Crystal, Space group, Theory, Heat of formation [eV/atom]
CaYbAg2Bi2, #156, r2SCAN+rVV10, -0.63
Zn2MnNbO6, #1, r2SCAN+U, -2.20
K3Ac2BiSe6, #12, r2SCAN+rVV10, -1.70
NiPd3Te8, #12, r2SCAN+rVV10, -0.32
Ba2Ca3Pd2, C2/m, r2SCAN meta-GGA, -0.40
KNa3Al4Ge4O16, #4, r2SCAN meta-GGA, -2.44
ZnHfN2, #156, r2SCAN meta-GGA, -1.17
Cs3AsO3S, P21/m, r2SCAN+rVV10, -1.75